Within r²SCAN+U+rVV10, As1 Cu1 O4 Pb1 in No. 2 is found to have a shear modulus G of 21 GPa and a modulus of elasticity of 54 GPa.
O6 Pb2 Ti1 Zr1 in No. 107 was studied in Meep, on r²SCAN with the gap of HSE06, where its efficiency η of a metalens zone (λ = 633 nm) equals 54.3 %.
Ca2 Pb1 Sn1 Te4 in No. 166 (temperature: 900, bands: hse06, carriers: holes, doping: 19) was studied in strained cells' stresses (r²SCAN+rVV10), where its P-wave modulus (AMSET input) equals 78 GPa.
The (100) facet of Ag1 Sr3 Zn1 in No. 11 was studied in DFT (r2SCAN), where its surface formation energy equals 0.45 J/m2.
As2 P3 Se9 in No. 14 was studied in a photodiode's simulation (drift-diffusion, with HSE06's gap and AMSET on r²SCAN's bands), where its bandwidth × quantum efficiency equals 0.00 GHz.
S5 Sn1 Tb2 in No. 55 was studied in hybrid DFT (HSE06) (remark: without spin-orbit coupling), where its N_v*K* (electrons, HSE06) equals 1.1, its smallest principal electron effective mass (HSE06) equals 0.19 m_e, its largest principal electron effective mass (HSE06) equals 0.57 m_e, its min[E_CB2(k) − E_CB1(k)] for k near the CBM (HSE06) equals 1.13 eV, its assured N_v*K* for electrons (HSE06) equals 1.1 and its assured DOS mass m_d* for electrons from HSE06 equals 0.27 m_e.
Cl6 K2 Ru1 in No. 12 was studied in DFT (r2SCAN), where its formation energy per atom equals -1.48 eV per atom.
Within DFT (r2SCAN), H1 Mn6 Ru2 in No. 139 is found to have a maximum local moment m_max of 3.36 μ_B, a magnetization of 0.89 T and a spin polarization ratio at the Fermi energy (absolute value) of 45 %.
Cu1 K1 S1 in No. 62 was studied in r²SCAN+rVV10, where its bulk modulus B equals 20 GPa.
Within HSE06+D3, Ba2BiNbO6 in R-3 is found to have a volume per atom of 15.2 Å³/atom.
Within r²SCAN+rVV10, Au1 Se2 Sn3 in No. 139 is found to have a magnetization M of 0.00 μ_B/atom.
Ba1 O8 Sr1 Y4 in No. 26 was studied in DD-RSH-CAM with spin-orbit coupling, where its calculated DD-RSH-CAM minimum direct gap minus fundamental gap equals 0.00 eV.
Be2 Hg1 Te3 in No. 9 was studied in hybrid DFT (HSE06), where its formation energy per atom equals -0.39 eV per atom.
Cu1 In2 Y1 in No. 139 was studied in DFT-PBEsol, where its shear modulus G equals 45 GPa and its modulus of elasticity equals 112 GPa.
Within DFT (r2SCAN), the (130) facet of Ac1 Cu1 Mg2 in No. 63 is found to have a work function φ of 3.33 eV.
Within r²SCAN's bands fitted to HSE06's (with spin-orbit coupling), Ba1 Cl3 Cu1 in No. 14 (temperature: 900, bands: hse06, doping: 19) is found to have a signed HSE06+SOC energy gap of the underlying bands (negative = overlap) of 4.46 eV.